Computed values

With HSE, we obtain for a C vacancy near the interface of SiO2 on 4H-SiC(11-20) (6.8 Å into the 4H-SiC from interface 2, at a site bonded to 4 Si) (remark: one site in one model; a metastable level; this method missed its lab check; includes rebonding) a Franck–Condon level for -1 → -2 above the valence band top of 4H-SiC of 3.56 eV, a Franck-Condon relaxation energy in charge state -2 after the vertical transition from -1 of 0.84 eV, a Franck–Condon level for -2 → -1 above the valence band top of 4H-SiC of 2.15 eV, a Franck-Condon relaxation energy in charge state -1 after the vertical transition from -2 of 0.57 eV and a ΔQ between the relaxed geometries of charge states -1 and -2 of 7.0 amu^½ Å. With HSE, we obtain for a dangling bond of Si3≡C• type near the Al2O3/4H-SiC(0001) interface (1.0 Å from the Al2O3/4H-SiC(000-1) C-face interface (interface 2), on the 4H-SiC side) (remark: one site in one model; this method failed its lab check) a Franck–Condon level for 0 → -1 above the valence band top of 4H-SiC of 2.06 eV, a Franck-Condon relaxation energy in charge state -1 after the vertical transition from 0 of 0.66 eV, a Franck–Condon level for -1 → 0 above the valence band top of 4H-SiC of 0.73 eV, a Franck-Condon relaxation energy in charge state 0 after the vertical transition from -1 of 0.66 eV and a ΔQ between the relaxed geometries of charge states 0 and -1 of 1.5 amu^½ Å.